Ni6Pd2Sn3Sb in Pmm2 (-0.5% uniaxial strain parallel to [001]) was studied in rMS-RPBEl, where its density of states within about 0.4 eV of the Fermi level equals 0.649 states/eV per atom.
VSi2C3 in Cmc21 (ordered, space group Cmc21, 44% unlike pairs) was studied in PBEsol, where its density of states within about 0.4 eV of the Fermi level equals 0.413 states/eV per atom, its spin polarisation near the Fermi level equals 40.50 % and its largest spin moment on one atom equals 0.764 μB.
Within rev-vdW-DF2, SnMo2S8 in C2/m is found to have a density of states within about 0.4 eV of the Fermi level of 0.451 states/eV per atom.
Within PBEsol, Ru2NiCuAl2 in P4mm is found to have a density of states within about 0.4 eV of the Fermi level of 0.852 states/eV per atom.